Simulation summary

formula & case & method & remark & Si-29 contact hyperfine constant [MHz] & axial spin-dipolar term b of the ²⁹Si A-tensor (A∥ = a$_{iso}$ + 2b) [MHz] \\
\hline
Si & B–Si defect pair (B$_{\mathrm{Si}}$–Si$_{\mathrm{i}}$), charge 0, spin 1/2, about Cs symmetry, nucleus: Si with 4 Si at 2.33 to 2.36 Å, 3.25 Å from the atom with the most spin & r²SCAN on HSE06 geometries & this charge is never the stable one; the isotropic part lacks core polarization & -84.7 & -17.0 \\